Calculated properties

1. BN (space group F-43m): SevenNet-0 (machine-learned potential) (remark: doubtful: it includes the strain energy of another functional's geometry) formation energy -1.3 eV/atom; vs observed: formation enthalpy = -266.1 kJ/mol (cubic (c-BN), 298 K)
2. ordered Al$_{2}$Hf$_{0.5}$Ti$_{0.5}$O$_{5}$ (space group #38): LAK (remark: doubtful: it includes the strain energy of another functional's geometry) formation energy -3.4 eV/atom